First-principles data

[r2SCAN meta-GGA] PuGe2 [#141]: EFG tensor eigenvalue Vzz for Ge = -9.64 ×10²¹ V/m², asymmetry parameter η of the Ge EFG tensor = 0.76, Ge quadrupolar coupling constant CQ (absolute value) = 45.7 MHz, highest pure quadrupole resonance frequency of germanium = 7.24 MHz
[r2SCAN+rVV10] TcAgTlBr6 [#149]: mean atomic spin moment of technetium including its induced spin density = 3 μB